Calculated properties

- AlZn₂AgS₂O₂ in No. 42: LDA mixing enthalpy with respect to I4̄2m AgZn₂AlS₄ and I4̄2m AgZn₂AlO₄ 63.42 meV/atom